Simulation summary

According to r2SCAN meta-GGA, WAlO₄ (Cmmm) (-2% biaxial strain parallel to (001)) has an average DOS within approximately ±0.2 eV of the Fermi level of 0.146 states/eV per atom, a total energy per atom referenced to zero strain of 13.48 meV/atom and an average in-plane stress (σxx + σyy)/2 (tensile > 0) of -11.13 GPa. According to HSE06 hybrid DFT, BeZn₄S₃Te₂ (R3m) has a volume of 22 Å³/atom. According to HSE06 hybrid DFT, Mo₂Ru₃ (I4/mmm) (in the unit cell of V₂Ru₃) has an average DOS within approximately ±0.2 eV of the Fermi level of 0.739 states/eV per atom. At the r2SCAN meta-GGA level, V₂Co₂SiGe (P4̄m2) shows a mixing enthalpy with respect to F4̄3m VCoGe and F4̄3m VCoSi of 0.749 meV/atom. According to HISS, Re2CoAl3 (P4/mmm) (remark: without LO-TO splitting) has a top zone-centre optical mode of 401 cm⁻¹. According to PBEsol+U, SrMoO₄ (R3̄m) has a lowest zone-centre optic mode frequency (negative when imaginary) of -274.2 cm⁻¹, an orientationally averaged electronic relative permittivity εr,∞ of 9.959 and a static refractive index n(0) averaged over directions of 3.156. When SrMoO4 (scheelite, I41/a) is measured, the refractive index is 1.94 (single crystal). At the vdW-DF3-opt1 level, ordered Zr₀.₅Ti₀.₅Zn₅ (C2/m) shows an average DOS within approximately ±0.4 eV of the Fermi level of 0.420 states/eV per atom and a mixing enthalpy with respect to Cmmm ZrZn₅ and Cmmm TiZn₅ of 6.086 meV/atom. At the PET-OMAD-S (machine-learned potential) level, ordered MgSe₀.₅Te₀.₅ (R3̄m) (-2.4% biaxial strain parallel to (0001)) shows a total energy per atom referenced to zero strain of 8.902 meV/atom and an average in-plane stress (σxx + σyy)/2 (tensile > 0) of -2.644 GPa. At the PET-OMat-S (machine-learned potential) level, HfZrCo₂As₂ (P4̄m2) shows a stiffness matrix element C44 of 78.91 GPa, a Poisson's ratio from the Hill-averaged bulk and shear moduli of 0.262, a polycrystalline longitudinal sound velocity of 5.298 km/s, an aggregate shear-wave velocity VS of 3.009 km/s and a Debye temperature from elastic wave velocities of 391.7 K. At the MACE-MPA-0 (machine-learned potential) level, Ba₂Sr₂P₂O (I4/mmm) shows a volume of 29 Å³/atom. According to PET-OMat-S (machine-learned potential), GaAl6P3As4 (C2/m) has a volume of 18 Å³/atom. At the DFT (PBEsol) level, MgCdGe₂Bi₃As (P1) shows an average DOS within approximately ±0.4 eV of the Fermi level of 0.139 states/eV per atom and a mixing enthalpy with respect to I4̄ MgCdGe₂As₄ and I4̄ MgCdGe₂Bi₄ of 7.234 meV/atom.